Calculated properties

When Si/Ti-terminated Ti5Si3(0001) with one Ti atom 5.1 Å below the surface replaced by In is calculated with BEEF-vdW on rescaled rev-vdW-DF2 geometries (remark: the same calculation in rev-vdW-DF2 missed its lab check on pure metals), the formation energy of substitutional In at the Ti site relative to InH3(g) − 3/2 H2(g) and Ti(s) is -0.06 eV.
When atomically adsorbed chlorine on I-covered Mo3Si(110) (Si-terminated, initial I coverage 5.9 per nm²) (1.35 nm² of surface per periodic cell) is calculated with rev-vdW-DF2, the shortest Cl–Si bond length between adsorbate and surface is 2.15 Å.
We ran hybrid DFT (HSE06) on As incorporated on the Al sublattice (As_Al) in ordered Ga0.25Al0.75P (P-43m) (ordered alloy, chemical potentials referenced to the elemental phases) (remark: not checked against measurements) and found that its formation energy (E_F = E_g/2) is 3.06 eV, its most stable charge state with the Fermi level at midgap is 1 e, its defect formation energy at the valence band maximum (q = +2) is 0.92 eV, its defect formation energy at the valence band maximum (q = +1) is 1.91 eV and its defect formation energy at the valence band maximum (q = 0) is 3.35 eV.
When the reactant complex of the gas-phase abstraction Ti(CH3CH(CH3)O)4 + CH3 → Ti(CH3CH(CH3)O)3(CH3C(CH3)O) + CH4 (spin-1/2 state) is calculated with PW6B95-D3(BJ)//ωB97X-D3(BJ) (remark: not checked against measurements), the relative enthalpy ΔH at 298 K (isolated reactants taken as zero) is -6.6 kJ/mol.